Within DFT (r2SCAN), delafossite PdCoO2 (-0.75% strain applied along the [1-100] axis) is found to have a volume of 10.2 Å³ per atom.

Within PET-OMAD-S (machine-learned potential), Al4C2SSe (I-4) is found to have a volume of 15.8 Å³ per atom.